Computed values

We ran r2SCAN on monoclinic AgSb2Se3I (space group P2_1/m, No. 11) and found that its total magnetic moment per atom is 0.00 Bohr magnetons per atom.